## Mo3ReS5TeSe2 in Pm
r2SCAN meta-GGA results
remark: doubtful: it includes the strain energy of another functional's geometry
Mo$_3$ReS$_5$Se$_3$–Mo$_3$ReS$_5$Te$_3$ mixing energy (Pm endmembers as reference): 2.573 meV per atom